DFT results

With HSE06 hybrid DFT, we obtain for tetragonal GaCo2Ir2Mn2Si (P-4m2) (+1.5% biaxial (001) strain at constant perpendicular cell length) a net magnetic moment of 1.3 μB/atom.

With r2SCAN meta-GGA, we obtain for Ca4Co3Ir3Pb2 (R-3m) (+3% biaxial strain in the (0001) plane) a net magnetic moment of 0.4 μB/atom.